Calculated properties

- a free-standing (111) film of 4 cation layers cut from polar orthorhombic (Pca21) Hf0.5Zr0.5O2, polar axis c, Hf and Zr in alternate planes, with 4 H2O taken up on each face and 1 × (H⁺ taken off on the positive face and H⁺ added on the negative face) per 45 Å² cell: r²SCAN+rVV10 (remark: not checked against measurements) effective co-ordination number of cation layer 1, counting inwards from the face with positive bound polarisation charge 6.9, effective co-ordination number of cation layer 2, counting inwards from the face with positive bound polarisation charge 6.8, effective co-ordination number of cation layer 3, counting inwards from the face with positive bound polarisation charge 6.8, effective co-ordination number of cation layer 4, counting inwards from the face with positive bound polarisation charge 6.7
- freestanding HfO₂ membrane with (101) faces and 3 cation layers, derived from the tetragonal P42/nmc polymorph, indexed with a = 3.6 Å, b = 3.6 Å, c = 5.2 Å, slab cell relaxed in plane, per-area values normalized to the as-cut area, no adsorbates: r²SCAN+rVV10 (remark: not checked against measurements; the film left that phase as it relaxed, and what it became depends on the search) effective coordination number in cation layer 1 from the surface, averaged over both faces 6.9, effective coordination number in cation layer 2 from the surface, averaged over both faces 7.9
- a free-standing (001) film of 6 cation layers cut from polar orthorhombic (Pca21) ZrO2, polar axis c, with 2 H2O taken up on each face per 27 Å² cell, faces named by its polarization as cut: r²SCAN+rVV10 (remark: not checked against measurements; the film left that phase as it relaxed, and what it became depends on the search) effective co-ordination number of cation layer 1, counting inwards from the face with positive bound polarisation charge 6.7, effective co-ordination number of cation layer 2, counting inwards from the face with positive bound polarisation charge 6.7, effective co-ordination number of cation layer 3, counting inwards from the face with positive bound polarisation charge 6.7, effective co-ordination number of cation layer 4, counting inwards from the face with positive bound polarisation charge 6.7, effective co-ordination number of cation layer 5, counting inwards from the face with positive bound polarisation charge 6.7, effective co-ordination number of cation layer 6, counting inwards from the face with positive bound polarisation charge 6.7